Calculations on a (0001) slab of cerous oxide (Ce2O3) (P-3m1) (11.9 Å film) with MACE-MPA-0 (machine-learned potential) yield a surface energy γ of 0.6 J/m^2.